First-principles data

Task: estimate the DFT-r2SCAN result for the gallium germanide GaGe (space group F-43m, #216).
Answer: ρ 5.08 g/cm³, energy relative to competing phases 179 meV atom⁻¹, atomization energy per atom 3.18 eV/atom and electronic DOS g(E_F) 0.56 per eV per atom

Q: What does DFT-r2SCAN give for Ti3TaFe2NiIrAs4 (space group Pmm2)?
A: The net magnetic moment μ is 0.00 Bohr magnetons per atom.

Task: estimate the r²SCAN+rVV10 result for the (10-11) face of copper magnesium telluride Cu2MgTe2 (space group R-3m, #166).
Answer: surface energy per unit area 0.47 J m-2

Q: What does DFT-r2SCAN give for the gallium aluminum selenide Ga3Al7Se15 (space group Cm, #8)?
A: The formation energy from the elements is -0.88 eV/atom.